Calculated properties

At the r2SCAN meta-GGA level, Ru5Si [P-62m] shows a spin polarization P of the electric current (P < 0 for minority spin) of 0.00 %, a lowest Drude plasma frequency in any crystal direction of 4.05 eV, a max. eigenvalue of the ωp tensor of 4.37 eV, a ρ × λ of 9.3 10⁻¹⁶ Ω m², a resistivity times electron mean free path along the axis where the product is smallest of 8.4 10⁻¹⁶ Ω m² and a ρλ along the worst axis of 9.9 10⁻¹⁶ Ω m².
At the r2SCAN meta-GGA level, a Sr3ONF(010) slab [Imm2] shows a γ_surf of 0.54 J m-2.
At the HSEsol level, Li2SrCaMgSiN4 [P21/m] shows a volume per atom of 11.8 Å³ per atom.
According to DFT (PBEsol), CoSi4 [P4/mmm] has a theoretical density of 4.10 g/cm^3, a decomposition energy (negative if stable) of 82 meV per atom and a density of states at the Fermi energy of 0.24 per eV per atom.